DFT results

Crystal  Space group  System  Functional  Remark  Result
tetragonal ordered Sn0.25Si0.25Ge0.5  P-4m2  -  MACE-MPA-0 (machine-learned potential)  -  C44 27.75 GPa; νH 0.321; Vickers hardness HV from an empirical formula 3.499 GPa; isotropic aggregate VP 4.253 km/s; polycrystalline shear wave velocity 2.186 km/s; ΘD (elastic) 249.2 K
orthorhombic Ni2RhFe  Pmm2  -  optB86b-vdW  -  density of states N(E) averaged over approximately EF ± 0.2 eV 0.959 states/eV per atom; spin polarisation in the vicinity of the Fermi level -9.68 %; maximum spin magnetic moment on a single atom 2.921 Bohr magnetons
rhombohedral GaLiF4  R-3m  -  SevenNet-0 (machine-learned potential)  without LO-TO splitting  highest optical phonon frequency at Γ 552 1/cm
Pb3HgS4  P3m1  -  r2SCAN meta-GGA  -  me* 0.20 mₑ
trigonal Al3PAs2  P3m1  keeping the Ga3PAs2 lattice  HSE03  -  calculated Eg^dir 2.874 eV
BN  P-6m2  -  rev-vdW-DF2  doubtful  direction-averaged hole mass mh (harmonic mean) 0.918 mₑ
Fe2SeTe  P-6m2  -1.5% uniaxial strain along [1-100]  SevenNet-l3i5 (machine-learned potential)  -  atomic volume 16.8 Å^3/atom
trigonal Ga2AlAs3  P3m1  -  MACE-MPA-0 (machine-learned potential)  -  shear modulus (VRH average) 34.05 GPa; E_VRH 88.11 GPa; νH 0.294; Vickers hardness HV from an empirical formula 5.142 GPa; isotropic aggregate VP 5.035 km/s; polycrystalline shear wave velocity 2.721 km/s
rhombohedral ordered Cs0.5Rb0.5Br  R-3m  -  PBE+D3  -  bulk elastic modulus 10 GPa
ZrTi7Si8  Pmmm  -  DFT (PBE)  doubtful: it includes the strain energy of another functional's geometry  formation energy -0.52 eV atom⁻¹
rhombohedral S3MoO12  R-3  -  DFT (PBE)  -  atomic volume 10.4 Å^3/atom
tetragonal In2CuLiSe4  I-4  -  DFT (PBEsol)  -  lattice parameter a 5.831 Å; unit cell dimension c 11.72 Å; volumetric mass density 5.135 g/cm^3; mean NN distance 2.468 Å; shortest bond length from In to its first coordination sphere 2.600 Å; longest In–neighbour distance in the first coordination sphere 2.606 Å